HSE06 on r2SCAN geometries run on AlAs (space group #216), slip by 1/2[1-10] on the (111) plane, cut between bilayers, i.e. shuffle set (remark: not checked against measurements) finished: unstable stacking fault energy γ_usf with in-plane relaxation also allowed = 1127 mJ/m²
r2SCAN+rVV10 run on a 4-atom Cu cluster on β-Si3N4(10-10) with 4.5 NH2 and 4.5 NH per nm², lowest form found, unreacted with the surface (remark: this method missed its lab check; may include a change of the surface itself) finished: island binding energy per atom with respect to well-separated adatoms (> 0 if bound) = 1.20 eV, detachment energy of one atom to an isolated adatom = 1.69 eV, energy per atom relative to the bulk metal = 1.67 eV, per-atom atomization energy of the supported cluster, to free atoms and the bare surface = 2.47 eV, energy to split into supported clusters of 2 and 2 atoms = 0.91 eV